Simulation summary

Q: What does r²SCAN on HSE06 geometries give for Mn replacing Ga adjacent to Ca replacing Ga (MnGa–CaGa) in wurtzite GaN (P6_3mc, #186) (charge +1, spin 1, about Cs symmetry, nucleus: Ga with 4 N at 1.93 to 2.07 Å, 3.17 Å from the atom with the most spin)?
A: The C_Q(⁶⁹Ga) is 28.8 MHz and the net unpaired spin inside the atomic Voronoi polyhedron is 0.008 electrons.